Calculated properties

We ran LAK on r2SCAN geometries on a Zn atom (bonded to 4 O; 3.70 Å from the defect) at an O vacancy (charge 0; the missing O was bonded to 3 In and 1 Zn; nearest metals In at 1.2 Å, Zn at 2.1 Å, In at 2.3 Å, In at 3.1 Å and In at 3.2 Å) in amorphous In-Zn oxide (In:Zn = 1:2) (remark: such values missed their lab check; a learned potential made the glass; the structure isn't a minimum in HSE06) and found that its ⁶⁷Zn quadrupole coupling C_Q (eQV_zz/h) is 29.6 MHz.
We ran PBEsol ΔSCF on r2SCAN+rVV10 geometries on a surface C atom (bonded to 3 H, and to C of the adsorbate; 1.1 Å above the adsorbate-free surface's top heavy atom) beside reacted HCOOH (turned into C2H5O2 (with CH3 from the slab, on Si)) on CH3-terminated amorphous SiO2 (4.1 Si-CH3 nm⁻²) (coverage 0.69 per nm²) (remark: its lab check passed, but had no case like this; one small patch, and a learned potential made the glass; other products may be lower) and found that its C 1s core-electron binding energy (CEBE) from the adsorbate-free substrate's vacuum level on a scale anchored to one measured line is 290.30 eV.
When a free-standing 0.42 nm thick (0001) film of VSi2 (space group P6222) (2 atomic layers) is calculated with PBEsol on rescaled r2SCAN geometries, the g(EF), electronic density of states per atom at the Fermi level is 0.425 states/(eV atom).
When the reaction O-H* + Hf(NMe2)4 → O-Hf(NMe2)3* + HNMe2 (Hf(NMe2)4 = tetrakis(dimethylamido)hafnium) at a full inhibitor layer of acetylacetone (enol) (bound by Hacac + OH* → C5H7O2* + H2O; 2.0 per nm²), less one molecule per cell, on amorphous TiO2 with 4.1 OH per 100 Å² of surface (1.46 nm² cell) is calculated with r2SCAN+rVV10 (remark: one patch of a glass that a learned potential made), the Bader partial charge on the reacting Hf atom in the transition-state structure is 2.45 e and the Bader partial charge on the reacting N atom in the transition-state structure is -1.22 e.
We ran r2SCAN+rVV10 on an O atom (in ClMoO2; bonded to Mo, and to Zn of the surface) of reacted MoO2Cl2 (split into ClMoO2 (on F, O and Zn) and Cl (on Zn)) on fluorinated wurtzite ZnO(10-10), with 11.9 F per nm² (coverage 0.75 per nm²) (remark: the surface is metastable, as it has a lower form; other products may be lower) and found that its bond distance R(O–Mo) is 1.74 Å, its distance from adsorbate O to the bonded surface Zn atom is 1.99 Å and its Δz above the uppermost heavy atom of the adsorbate-free surface is 0.0 Å.
We ran ωB97M-V//r2SCAN+rVV10 on the ligand transfer F* + SiCl4 → Cl* + SiFCl3, which hands Cl to a top Al atom (originally bonded to 2 O and 2 F) on a-Al2O3 with an areal fluorine density of 7.2×10¹⁴ cm⁻² (1.11 nm² cell) (remark: r2SCAN+rVV10 missed its lab check on barriers; one patch of a glass that a learned potential made; the surface is metastable, as it has a lower form) and found that its activation energy from the adsorbed state is 0.69 eV, its transition-state energy relative to the separated reactants is 0.12 eV, its energy barrier of the back reaction from the adsorbed products is 0.80 eV and its highest overall barrier between any state and a later state, with the desorption step counted is 0.69 eV.
When Ge-doped polar orthorhombic Hf0.5Zr0.5O2 (Pca2₁) with Ge on 6.25% of cation sites ((001) film at -1% biaxial strain, one quasi-random Hf15Zr15Ge2O64 cell, uniform polarization reversal with oxygen crossing the cation planes, through Pbcm) is calculated with r²SCAN (remark: the same calculation in r2SCAN+rVV10 missed its lab check; real films switch at far lower fields), the intrinsic switching field from the maximum slope of the energy path, forward is 18.1 MV/cm and the backward-switching intrinsic Ec, from the steepest gradient of the energy–polarization path is 18.5 MV/cm.
We ran PW6B95-D3(BJ)//ωB97X-D3(BJ) on the gas-phase protolysis Ni(acac)2 + HCl → Ni(acac)Cl + Hacac (Hacac: acetylacetone (enol), acac: acetylacetonate) (remark: the same calculation in ωB97M-V missed its lab check on transition metals' reaction enthalpies; a ground state's spin is unsure) and found that its enthalpy of reaction at 298 K is 25.4 kJ/mol.
When the gas-phase reaction SiH3OC(CF3)(CHC(CF3)(O)) → SiH3OC(CF3)(CHCO) + CF3 is calculated with a collision-limit estimate on ωB97M-V//PBE0-D3(BJ) with Lindemann falloff (remark: not checked against measurements), the log10 of the upper limit to the rate constant in s⁻¹ at 300 °C in 100 Pa of N2 is -10.7.
We ran r2SCAN+rVV10 on an isolated slab with 4 metal-atom layers built from bulk non-polar Pbcn Hf0.5Zr0.5O2 in the (100) orientation (indexed on a 4.9 × 5.7 × 5.2 Å cell, Hf and Zr in alternate planes, bare) (remark: not checked against measurements) and found that its average bond distance in metal layer 1 counting inward from the surface (mean of top and bottom) is 2.018 Å and its average bond distance in metal layer 2 counting inward from the surface (mean of top and bottom) is 2.090 Å.
When the reaction CoCp2 → CoC5H5* + C5H5* (CoCp2 = bis(cyclopentadienyl)cobalt) on bare Cu(111) (0.88 nm² cell) is calculated with rev-vdW-DF2//r2SCAN+rVV10 (remark: r2SCAN+rVV10 missed its lab check on barriers; a higher saddle may lie on the way), the activation barrier from the adsorbed state is 1.69 eV and the transition-state energy relative to the separated reactants is 0.62 eV.
When the reaction [C4H7O]* + Ru(dmbd)(CO)3 → [C4H7O]Ru(dmbd)(CO)2* + CO (Ru(dmbd)(CO)3 = tricarbonyl(2,3-dimethylbutadiene)ruthenium) at a full inhibitor layer of butanal (bound by butanal → C4H7O* + ½ H2; 5.6 per nm²), less one molecule per cell, on bare TiN(100) (1.78 nm² cell, gas at 10 Pa) is calculated with transition-state theory on rev-vdW-DF2//r2SCAN+rVV10 (remark: not checked against measurements; from a constrained structure, not a true saddle; its electronic state is in doubt; with estimated vibrations), the log10(k/s⁻¹) from the adsorbed state at 250 °C is -26.1.
When the gas-phase dissociative electron attachment e⁻ + InCl(OMe) → InCl + OCH3⁻ is calculated with r2SCAN-D4//ωB97X-D3(BJ) (remark: not checked against measurements), the minimum energy thermochemically required for the reaction at 0 K is -0.31 eV.
We ran ωB97M-V//ωB97X-D3(BJ) on dissociative electron attachment to gas-phase VI4 yielding VI3⁻ + I (remark: not checked against measurements; unsure, as CCSD(T) disagrees) and found that its minimum energy thermochemically required for the reaction at 0 K is -2.28 eV.
When a Zn atom (bonded to 4 O; 3.26 Å from the defect) at an O vacancy holding one H (charge +1; as H on metal; the missing O was bonded to 3 In and 1 Zn; nearest metals In at 2.0 Å, In at 2.3 Å, In at 2.5 Å, Zn at 2.6 Å and Zn at 2.6 Å) in amorphous indium-zinc oxide (1:1 In:Zn) is calculated with LAK on r2SCAN geometries (remark: such values missed their lab check; a learned potential made the glass), the ⁶⁷Zn quadrupole coupling C_Q (eQV_zz/h) is -19.9 MHz.
When gaseous SiMe3I (name: iodotrimethylsilane) is calculated with binary-encounter-Bethe (BEB) theory on Hartree-Fock orbitals with an ωB97M-V threshold (remark: not checked against measurements), the maximum total electron-impact ionization cross section is 17.3 Å² and the electron energy at which the ionization cross section peaks is 64 eV.
When the gas-phase reaction SnH2Me2 → SnH2Me + Me is calculated with a collision-limit estimate on ωB97M(2)//PBE0-D3(BJ) (remark: not checked against measurements), the log10 of the upper limit to the high-pressure-limit rate constant (s⁻¹) at 200 °C is -14.2, the log10 of the upper limit to the high-pressure-limit rate constant (s⁻¹) at 300 °C is -8.5 and the log10 of the upper limit to the high-pressure-limit rate constant (s⁻¹) at 400 °C is -4.5.
When the gas-phase dissociative electron attachment e⁻ + RuOF2 → RuF2⁻ + O is calculated with B2GP-PLYP-D3(BJ)//ωB97X-D3(BJ) (remark: not checked against measurements), the minimum energy thermochemically required for the reaction at 0 K is 2.44 eV.
We ran r²SCAN on potassium at an interstitial site (K_i) in baddeleyite-type hafnium dioxide (remark: this charge state isn't settled) and found that its K–O nearest-neighbour bond length for charge 0 is 2.25 Å and its K–O nearest-neighbour bond length for charge -1 is 2.25 Å.
We ran rev-vdW-DF2 on the dissociation of adsorbed SiCl3CH3 into adsorbed SiCl2CH3 and Cl on W(110) and found that its Si-Cl separation at the saddle point for the dissociating bond is 2.10 Å, its imaginary frequency of the transition state (magnitude, rigid slab) is 147 cm-1, its net Bader charge of the adsorbate at the transition state is -0.23 e and its zero-point energy correction to the forward activation energy is 0.00 eV.
When wurtzite Al0.67Sc0.33N doped with 8.33% Ga on the cation sites ((0001) film at +2% biaxial strain, one quasi-random Al28Sc16Ga4N48 cell, uniform polarization reversal through the layered hexagonal structure) is calculated with HSE06 on r2SCAN+rVV10 geometries (remark: not checked against measurements), the ferroelectric switching barrier is 130.9 meV per formula unit.
We ran r²SCAN on Li_Mo at the unstable stacking fault along the 1/2[11-1] slip path on (112) in molybdenum (Mo) (space group #229) and found that its net atomic charge of Li from Bader analysis, site nearest the fault plane is 0.82 e, its d_min(Li–X) at the site nearest the fault plane, X = any neighboring atom is 2.663 Å, its Q_Bader(Li), far from the fault is 0.83 e, its nearest-neighbor distance of Li far from the fault is 2.74 Å and its relaxation volume Ω_rel in the bulk-like region distant from the fault is -2.7 Å^3.
When Si2Cl6 adsorbed on bare Ir(111) (coverage 0.98 per nm², intact) is calculated with r2SCAN+rVV10 (remark: at best metastable, as a reacted form is lower in r2SCAN+rVV10), the shortest nonbonded Cl···Ir distance between adsorbate Cl and surface Ir is 3.22 Å, the largest change in Si–Si bond distance upon adsorption is 0.035 Å and the largest change in Si-Cl bond length on adsorption is 0.009 Å.
We ran PBE0-D3(BJ)/SMD//B3LYP-D4 with 12 explicit outer waters on the ionization of [Ru(C3H4N2)(H2O)5]²⁺ in water to H⁺ and the conjugate base [Ru(C3H4N2)(OH)(H2O)4]⁺ (ligand, in any protonation state: imidazole) (remark: the same calculation in ωB97M-V/SMD missed its lab check; the method's mean absolute error on like measurements is 2.2 log units) and found that its dissociation constant (pKa, 25 °C) is 5.6.
When an N atom (bonded to 2 C and Si) of intact adsorbed SiH3(NiPr2) on clean (110) surface of RuAl (coverage 1.00 per nm²) is calculated with RPBE ΔSCF on r2SCAN+rVV10 geometries (remark: its lab check passed, but had no case like this; at best metastable, as a reacted form is lower), the N 1s BE (vs. EF, one-point calibration to experiment) is 398.45 eV.
When hydrolysis of the Si–N bond in the silicon nitride cluster model Si(NH2)3-N(SiH3)2 by water in aqueous solution (3 further explicit waters, in pure water, associative path) is calculated with PBE0-D3(BJ)/SMD//B3LYP-D4 (remark: this method missed its lab check; in ωB97M-V/SMD it lies below a neighboring minimum, so is no barrier from that side), the ΔG of TS2 vs. separated reactants (H transfer, 25 °C) is 47.0 kJ/mol.
When a copper atom occupying a gallium lattice site (Cu_Ga) in beta-gallia (on the 4i site with 6 O neighbours at a mean 2.00 Å) is calculated with r²SCAN, the Cu–O nearest-neighbour bond length for charge 0 is 1.94 Å, the magnitude of the Cu displacement from its lattice site for defect charge 0 is 0.05 Å, the Cu–O nearest-neighbour bond length for charge -1 is 1.94 Å and the magnitude of the Cu displacement from its lattice site for defect charge -1 is 0.02 Å.
We ran B2GP-PLYP-D3(BJ)//ωB97X-D3(BJ) on the gas-phase ion-pair formation e⁻ + HfEtCl3 → HfEtCl2⁺ (rearranged) + Cl⁻ + e⁻ (remark: not checked against measurements) and found that its minimum energy thermochemically required for the reaction at 0 K is 8.67 eV.
We ran HSE06 (relaxed in HSE06) on the molecular O2 interstitial defect in a-InGaZnO4 cooled at a rate of 270 K ps⁻¹ (at a site beside a void where it rests at charge 0 as a triplet O2 molecule, with O bonded to In at 2.57 Å, and O bonded to no metal) (remark: a learned potential made the glass; not checked against measurements, and a related check on crystals missed; one site in one model) and found that its (0/-2) defect level below the bottom of the conduction band is 0.56 eV, its (0/-1) defect level below the bottom of the conduction band is 0.80 eV and its (-1/-2) defect level below the bottom of the conduction band is 0.31 eV.
When solid BBr3 (molecular crystal, space group P63/m, 2 formula units per primitive cell) is calculated with rev-vdW-DF2 (remark: the crystal's vibrations may need more k-points), the wavenumber of the softest optical mode at Γ is 28 cm-1.
When extra O atom at an interstitial site near the amorphous HfO2/amorphous In3GaZn2O8 interface (1.8 Å into the amorphous In3GaZn2O8 from interface 1, bonded to 1 Hf + 1 O at charge +2, bonded to 1 Hf + 2 Zn at charge -2) is calculated with HSE06 (remark: one site in one model; its depth differs with its charge), the integrated spin density in charge state +1 is 1 μ_B, the shortest bond distance from the O atom, to a neighboring O, charge state +1 is 1.3 Å, the IAO charge on the oxygen atom (q = +1) is -0.20 e and the Hirshfeld spin moment of the O atom carrying the most spin, charge state +1 is 0.52 μ_B.
When a single N-for-S substitution in a freestanding 2H-WS2 monolayer strained in plane to εxx = εyy = +2% is calculated with rev-vdW-DF2 (remark: not checked against measurements), the neutral-defect formation energy versus N2(g) and α-S is 1.72 eV.